formula & symmetry & theory & result \\
\hline
Mn$_5$Ge$_3$N & P6$_3$/mcm & r2SCAN & D$_{calc}$ 7.02 g/cm3; cohesive energy 3.83 eV atom⁻¹; Fermi-level density of states 0.424 per eV per atom \\
BaBiO$_2$Br & C2/m & vdW-DF3-opt2 & formation energy per atom -2.06 eV atom⁻¹ \\